First-principles data

- SnPbSeTe [P6_3mc], on the lattice of SnCdSeTe: r²SCAN+rVV10 (remark: without LO-TO splitting) highest-frequency Γ mode without LO–TO splitting 185 cm^-1
- GaAlAsSb [Pmc2_1]: DFT-PBEsol (remark: without LO-TO splitting) highest-frequency Γ mode without LO–TO splitting 347 cm^-1
- IrNiSn4 [P4/mmm]: DFT-PBEsol (remark: without LO-TO splitting) highest-frequency Γ mode without LO–TO splitting 187 cm^-1
- Mg4GeTe3S2 [Cm]: DFT-PBEsol (remark: without LO-TO splitting) highest-frequency Γ mode without LO–TO splitting 285 cm^-1